Calculated properties

formula  space group  system  functional  result  observed
LiI  P63mc  +1.2% biaxial strain in the (0001) plane  DFT (PBE)  lowest optical phonon at the zone centre (negative if imaginary) 33.68 cm⁻¹; mean electronic relative permittivity 3.136; long-wavelength refractive index (mean over directions) 1.771; birefringence (extraordinary less ordinary index) 0.014  unstrained LiI (NaCl type, Fm-3m): refractive index 1.955 (at 589 nm, 291 K); unstrained LiI (phase not stated): electronic permittivity 3.8 (4 K)
orthorhombic Ga3PAs2  Imm2, No. 44  uniaxially strained by -2.25% along [001]  DFT (PBE)  lowest optical phonon at the zone centre (negative if imaginary) 77.09 cm⁻¹  -